Calculated properties

Crystal & Space group & System & Method & Remark & E_f [eV] \\
\hline
trigonal Sc₆In₂GaN₉ & P3̄1m & neutral nitrogen vacancy (V_N) (site 3 of 3), vs. pure elements, 36 atoms/cell & PBEsol & doubtful: it includes the strain energy of another functional's geometry & 3.96 \\
trigonal Li₃Cl₂Br & P3m1 & neutral antisite chlorine on the bromine sublattice (Cl_Br) (site 1 of 2), vs. pure elements, 36 atoms/cell & SevenNet-0 (machine-learned potential) & - & -0.50 \\
rhombohedral Ge₂Si₃ & R3m & neutral germanium vacancy (V_Ge) (site 1 of 4), 40-atom supercell, Ge-rich conditions & LDA & doubtful: it includes the strain energy of another functional's geometry & 3.44 \\
W2Mo2Se5Te3 & P3m1 & neutral Mo-on-W antisite (next to 6 Se), 36-atom cell, from the pure elements & rev-vdW-DF2 & - & -0.43 \\
Ta3W4 & R3 & neutral W-on-Ta antisite, 35-atom cell, W-rich & PET-OMat-S (machine-learned potential) & - & -0.27 \\
ZrSi5N8 & I-4 & neutral N vacancy (next to 3 Si), 28-atom cell, from the pure elements & PBE & - & 4.57 \\
Si2CGe & Pmm2 & neutral C-on-Si antisite (next to 2 Ge and 2 Si), 32-atom cell, from the pure elements & PBE & - & 0.01 \\
chalcopyrite BeSiN₂ & - & neutral native nitrogen interstitial (Nᵢ), vs. pure elements, 32 atoms/cell & PBEsol & - & 5.67 \\